Simulation summary

Within r²SCAN, rhombohedral Ba-Mg-Au-Ga compound BaMgAu₄Ga₂ in R3̄m is found to have a Ba 5p PDOS per atom integrated over occupied states of 6.0, a barycentre of the filled part of the Ba 5p band referenced to the Fermi energy of -13.63 eV, an Au 5d PDOS per atom integrated over occupied states of 9.7, a barycentre of the filled part of the Au 5d band referenced to the Fermi energy of -4.84 eV, a Ga 4s PDOS per atom integrated over occupied states of 1.5 and a barycentre of the filled part of the Ga 4s band referenced to the Fermi energy of -6.18 eV.
orthorhombic Gd-Mg-Ni compound Gd₂Mg₃Ni₂ in Cmmm was studied in r²SCAN, where its ρλ along the worst axis equals 26.0 ×10⁻¹⁶ Ω m².
hexagonal NdAuGe (neodymium gold germanide) in P6₃mc was studied in r²SCAN, where its Nd 5d PDOS per atom integrated over occupied states equals 2.1, its barycentre of the filled part of the Nd 5d band referenced to the Fermi energy equals -2.97 eV, its Au 5d PDOS per atom integrated over occupied states equals 9.5, its barycentre of the filled part of the Au 5d band referenced to the Fermi energy equals -5.45 eV, its Ge 4s PDOS per atom integrated over occupied states equals 1.4 and its barycentre of the filled part of the Ge 4s band referenced to the Fermi energy equals -9.01 eV.
Within r²SCAN, Hf2ZrPt4Sb4 in I-42m is found to have a modulus of rigidity (G) of 53.5 GPa, a Young's modulus E of 141 GPa, a transverse contraction ratio of 0.31, a crystal density of 11.2 g/cc, an inverse volume compressibility of 126 GPa and a universal anisotropy index (5G_V/GR + KV/KR − 6) of 0.16.